SbInF6 (R-3, No. 148), (0001) in-plane biaxial strain of -0.75% by r2SCAN => volume per atom 15.8 Å3/atom
Pb5HgS3Te3 (P3m1) by r2SCAN => E_f -0.47 eV atom⁻¹
Al3Ru2Nb (P4/mmm, No. 123), +2.25% shear deformation between [001] and [100] by WC => calculated band-gap energy 0.00 eV
ZrW3S6Te2 (Imm2, No. 44), uniaxial strain ∥ [001]: -2% by HSE06+D3(BJ) => volume per atom 19.1 Å3/atom
Nb2Se3 (P21/m, No. 11), +1.5% shear deformation between [001] and [010] by PET-OMAD-S (machine-learned potential) => strain energy per atom 0.494 meV atom⁻¹, shear component of the stress tensor 0.552 GPa
Na3LaSe3 (R-3, No. 148) by r2SCAN => calculated band-gap energy 3.22 eV
Pb2Cd2Se3Te (P3m1, No. 156), in the Cd2Hg2Se3Te lattice by PBEsol => median photon energy of the optical transitions 3.865 eV
MoV8Nb (C2/m, No. 12) by r2SCAN => volume per atom 14.0 Å3/atom